First-principles data

crystal & system & theory & remark & dissociation energy into the defect plus a free OH radical (positive if bound), charge 0 conserved [eV] & binding energy (positive if bound) relative to a free OH radical (Fermi level at the VBM of Si0.75Ge0.25) [eV] & binding energy (positive if bound) relative to a free OH radical (Fermi level at mid-gap of Si0.75Ge0.25) [eV] & binding energy (positive if bound) relative to a free OH radical (Fermi level at the CBM of Si0.75Ge0.25) [eV] \\
\hline
a Si dangling bond (backed by two Ge and one Si) with added OH near the interface of HfO2/SiO2 on Si0.75Ge0.25(001) strained to Si & 0.6 Å into the Si0.75Ge0.25 from interface 4, the lower (001) face of Si0.75Ge0.25 against SiO2 & HISS & one site in one model; the site was built around H, so may be tight; a lower structure may be missing; not checked against measurements & 4.31 & 4.31 & 4.31 & 3.95 \\